DFT results

With r²SCAN, we obtain for NaZr2(PO4)3 (R-3c) a specific heat capacity at constant volume c$_{V}$ (T = 298 K) of 0.609 kJ/(kg K).